Computed values

With HSE06-D3(BJ)//r2SCAN+rVV10, we obtain for the etch step (*Si)(*SiH)2SiH + HF(g) + H2O(g) → (*Si)(*SiH)SiHF + *SiH2 + H2O(g) (HF breaking the Si-Si chain bond, with H2O as the proton's relay) on slab of Si(110) whose top-layer atoms are each capped with one H (1.25 nm² cell) (remark: its k-points omit Γ, so the gap may be too wide) a vacuum-aligned lowest unoccupied level of the product slab, free of gaseous products of -3.18 eV. With HSE06-D3(BJ)//r2SCAN+rVV10, we obtain for the reaction O-H* + GeCl4 → O-GeCl3* + HCl (first ligand exchange) on α-cristobalite SiO2(101) surface with 4.9 single silanol groups/nm² (1.63 nm² cell) a lowest unoccupied energy level of the product slab with respect to vacuum, without any gaseous by-product of -2.62 eV.